bcc In(001), film 11.4 angstroms in thickness; r2SCAN (remark: doubtful); density of states within about 0.2 eV of the Fermi energy 0.514 states/eV per atom
Ca2CuO3, (001) film, about 12 Å thick, with Sr for the outermost Ca; PBEsol (remark: doubtful); density of states within about 0.2 eV of the Fermi energy 0.119 states/eV per atom
HfTi2N3 (space group Immm); LDA; density of states within about 0.2 eV of the Fermi energy 0.418 states/eV per atom
BaMg2Pb2 (space group P4/nmm); PBEsol (remark: doubtful); density of states within about 0.2 eV of the Fermi energy 0.235 states/eV per atom
LiMgPtSn(110) (space group F-43m), film 6.8 angstroms in thickness; PBEsol; density of states within about 0.2 eV of the Fermi energy 0.393 states/eV per atom
W, slab model of the (111) surface, thickness ≈ 7 Å, Nb substituted for the outermost W; optB86b-vdW (remark: doubtful); density of states within about 0.2 eV of the Fermi energy 0.658 states/eV per atom
ScCrC2 (space group P63/mmc), (11-20) surface, 4.9 Å film; PBE (remark: doubtful); density of states within about 0.2 eV of the Fermi energy 0.859 states/eV per atom
orthorhombic Ag3Sn(100), film 9.8 angstroms in thickness; PBE; density of states within about 0.2 eV of the Fermi energy 0.277 states/eV per atom
B2 ScAl (space group Pm-3m), (110) surface, 11.8 Å film; WC; density of states within about 0.2 eV of the Fermi energy 0.591 states/eV per atom
FeNiB2(100) (space group Pmn21), film 4.6 angstroms in thickness; PBEsol (remark: doubtful); density of states within about 0.2 eV of the Fermi energy 0.472 states/eV per atom
TiNbO4(100) (space group I-4m2), film 5.9 angstroms in thickness; PBEsol; density of states within about 0.2 eV of the Fermi energy 0.350 states/eV per atom; DOS spin polarization near EF 11.77 %; maximum local spin moment 0.056 Bohr magnetons
MoNi3(100) (space group Pmmn), film 6.2 angstroms in thickness; PBE; density of states within about 0.2 eV of the Fermi energy 0.962 states/eV per atom
VReSi4(100) (space group C2/m), film 11.5 angstroms in thickness; PBEsol; density of states within about 0.2 eV of the Fermi energy 0.537 states/eV per atom
NbC, (001) film, about 11 Å thick, with Mo for the outermost Nb; WC; density of states within about 0.2 eV of the Fermi energy 0.520 states/eV per atom
Ti, slab model of the (0001) surface, film thickness ~12 Å; AM05; density of states within about 0.2 eV of the Fermi energy 0.943 states/eV per atom
ZrTiP2Cl2 (space group Pmm2), sheet, 2 layers; LDA; density of states within about 0.2 eV of the Fermi energy 0.164 states/eV per atom
AgCoAl (space group I4mm); PBEsol; density of states within about 0.2 eV of the Fermi energy 0.482 states/eV per atom; Fermi velocity averaged over the Fermi surface 4.248 10⁵ m/s
ordered PtGe0.5Si0.5(100) (space group Pmn21), film 3.6 angstroms in thickness; PBEsol; density of states within about 0.2 eV of the Fermi energy 0.482 states/eV per atom
MoGeSi(110) (space group I4mm), film 4.6 angstroms in thickness; PBEsol; density of states within about 0.2 eV of the Fermi energy 0.739 states/eV per atom
B11 TiAg(100), film 7.2 angstroms in thickness; RPBE; density of states within about 0.2 eV of the Fermi energy 0.882 states/eV per atom
ordered W0.25Mo0.75(010) (space group Cmmm), film 6.7 angstroms in thickness; WC (remark: doubtful); density of states within about 0.2 eV of the Fermi energy 0.871 states/eV per atom
FeNi4(100) (space group C2/m), film 3.6 angstroms in thickness; optB88-vdW; density of states within about 0.2 eV of the Fermi energy 1.576 states/eV per atom; DOS spin polarization near EF -77.18 %; maximum local spin moment 2.892 Bohr magnetons
rutile RhO2(100), film 8.9 angstroms in thickness; LDA; density of states within about 0.2 eV of the Fermi energy 0.859 states/eV per atom
fcc Co(111), film 6.1 angstroms in thickness; PBE; density of states within about 0.2 eV of the Fermi energy 1.309 states/eV per atom; DOS spin polarization near EF -78.19 %; maximum local spin moment 1.699 Bohr magnetons
HfMoN2(11-20) (space group P-6m2), film 4.5 angstroms in thickness; r2SCAN; density of states within about 0.2 eV of the Fermi energy 0.549 states/eV per atom
ordered Hf0.5Zr0.5C(11-20) (space group P-6m2), film 8.3 angstroms in thickness; PW91; density of states within about 0.2 eV of the Fermi energy 0.381 states/eV per atom
NiAs-type NiTe; PBEsol; density of states within about 0.2 eV of the Fermi energy 0.597 states/eV per atom
NbBiCl (space group P3m1), 2D form, 2 monolayers; rev-vdW-DF2 (remark: doubtful: the differences between the cells may be largely numerical noise or rounding); density of states within about 0.2 eV of the Fermi energy 0.567 states/eV per atom
TiCrO4 (space group Cmmm), (100) surface, 6.4 Å film; PBEsol; density of states within about 0.2 eV of the Fermi energy 0.414 states/eV per atom; DOS spin polarization near EF 100 %; maximum local spin moment 1.520 Bohr magnetons
ThRu2Ge2(100) (space group I4/mmm), film 6.4 angstroms in thickness; r2SCAN; density of states within about 0.2 eV of the Fermi energy 0.804 states/eV per atom
Li2AuSn(110) (space group F-43m), film 9.1 angstroms in thickness; PBEsol; density of states within about 0.2 eV of the Fermi energy 0.349 states/eV per atom
YInN2(110) (space group P4/mmm), film 4.8 angstroms in thickness; LDA (remark: doubtful); density of states within about 0.2 eV of the Fermi energy 0.104 states/eV per atom